Computed values

At the r2SCAN+rVV10 level, the reaction [C4H9O3P]H* + MoO2Cl2 → [C4H9O3P]MoOCl2(OH)* at a full inhibitor layer of butylphosphonic acid (bound by BuPO3H2 → PC4H10O3* + ½ H2; 5.9 per nm²) on pristine Mo(110) (lateral cell area: 1.54 nm²) (remark: not checked against measurements; a higher saddle may lie on the way; the adsorbed precursor is ionized, so this holds only at about one per cell) shows an E$_{TS}$ − E$_{IS}$, with the adsorbed state as initial state (IS) of 2.60 eV. At the transition-state theory on optB88-vdW//r2SCAN+rVV10 level, (dimethylamino)trimethylsilane adsorbed on methyl-functionalized amorphous SiO$_{2}$ (model of SiOCH) with 2.8 Si-CH$_{3}$/nm² and 1.4 OH/nm² (surface cell area 1.45 nm², p = 10 Pa) (remark: not checked against measurements; one patch of a glass that a learned potential made; the slab may have a lower form) shows a log₁₀ of the equilibrium fractional surface coverage of the undissociated molecule at 250 °C, reactions excluded of -5.3. According to r²SCAN, an O atom (bonded to 1 In, 1 Ga and 1 Zn; 3.37 Å from the defect) at interstitial H (charge +1; as a hydroxyl; nearest metals Ga at 2.3 Å, In at 2.8 Å, In at 2.9 Å, In at 3.2 Å and In at 3.3 Å) in amorphous InGaZnO4 of low density (5.53 g/cm³) (remark: not checked against measurements; a learned potential made the glass; without the cell's charged background, about 0.2 eV higher per unit of positive charge; with the core hole its sign may differ) has an initial-state O 1s core-level binding energy shift relative to the O average in the defect-free film of -0.15 eV and a change in the atom's initial-state O 1s binding energy on introducing the defect of 0.06 eV. According to r2SCAN-D4/SMD//B3LYP-D4, the Si-C bond-breaking step in wet etching of low-k SiCOH (modeled by the SiF$_{3}$-CH$_{3}$ cluster) by HF in water (6 additional explicit waters, etchant concentration 1 mol/L, associative mechanism, alternative to the lowest-energy path located) (remark: this method missed its lab check) has a maximum Gibbs energy rise from the reactants or any minimum to a later transition state at 25 °C of 131.2 kJ mol⁻¹. According to HSE, V_S in free-standing monolayer GaS (remark: such sites, shapes and spins missed their lab check) has a total spin moment, charge state +2 of 0.0 Bohr magnetons, a total spin moment, charge state +1 of 1 Bohr magnetons, a total spin moment, charge state 0 of 0.0 Bohr magnetons, a total spin moment, charge state -1 of 1 Bohr magnetons and a total spin moment, charge state -2 of 0.0 Bohr magnetons. According to LC-ωPBE-D3(BJ)/SMD//B3LYP-D4 with no outer waters and a literature proton hydration energy, the loss of H⁺ and H$_{2}$O from the neutral complex [MoO$_{2}$F$_{2}$(H$_{2}$O)$_{2}$] to form [MoO$_{2}$F$_{2}$(OH)]⁻ in water (remark: the same calculation in ωB97M-V/SMD missed its lab check; the method's mean absolute error on like measurements is 4.1 log units) has an acid dissociation exponent at 25 °C of 1.9. At the HISS level, an O vacancy occupied by two H in amorphous In-Ga-Zn oxide with In:Ga:Zn = 3:1:1 (averaged over sites) (remark: a learned potential made the glass; not checked against measurements) shows a (+2/0) transition level below the conduction band of -0.50 eV and a (+2/0) charge transition level below the conduction band minimum, after any downhill hop in each charge state of -0.40 eV. According to HSE06 on r2SCAN+rVV10 geometries, w-AlN with a 180° domain wall on (10$\bar{1}$0) (zigzag inversion domain boundary of IDB* type, (0001) biaxial strain of -3%) (remark: not checked against measurements) has a domain-wall energy of 281.8 mJ/m² and a ΔE‡ for a one-step displacement of the whole domain wall, per wall area of 728.2 mJ/m². According to ωB97X-D3(BJ), the reactant complex of the gas-phase ligand exchange Pt(MeCp)(CH3)3 + AlCl3 → Pt(CH3)3Cl + Al(MeCp)Cl2 (S = 0) has an Al–C distance (bond formed in the reaction) of 2.18 Å and a MBO of the Al–C bond that forms in the reaction of 0.52. At the r2SCAN+rVV10 level, the etch step (*Ge)(*Si)SiF2 + F(g) → (*Si)SiF3 + *Ge• (F• breaking the Si-Ge back bond, from the Si side; once the site has reacted with 1 F2; Ge in place of one of the site's Si neighbours) on Si(100)-(2×1), with one F on each dimer atom (1.18 nm² cell) (remark: not checked against measurements; the path was followed in a higher electronic state) shows a reaction energy referenced to the separated reactants of -4.23 eV. According to ωB97M-V/SMD//B3LYP-D4 with 12 explicit outer waters, the aqueous equilibrium [Ce(H2O)8]³⁺ + C3H2O4²⁻ ⇌ [Ce(C3H2O4)(H2O)8]⁺ (ligand, in any protonation state: malonate) (remark: this method missed its lab check; the method's mean absolute error on like measurements is 1.8 log units) has a decadic logarithm of the complexation constant at 25 °C of 4.1 and a standard reaction Gibbs energy at 25 °C of -23.6 kJ mol⁻¹. According to r2SCAN + T-matrix and Boltzmann transport, a $\mathrm{Mg_{Al}}$ center in zinc-blende AlAs (q = -1, n$_{def}$ = 1 × 10²⁰ cm⁻³, no scattering by free carriers) (remark: this method missed its lab check on dopants that give free carriers; the defect's scattering is probably a little low) has an average rate of phonon scattering by defects at 0.5 THz of 0.0082 ns⁻¹, an average rate of phonon scattering by defects at 1 THz of 0.14 ns⁻¹, an average rate of phonon scattering by defects at 1.5 THz of 1.0 ns⁻¹, an average rate of phonon scattering by defects at 2 THz of 8.0 ns⁻¹, an average rate of phonon scattering by defects at 3 THz of 55 ns⁻¹ and an average rate of phonon scattering by defects at 4 THz of 30 ns⁻¹.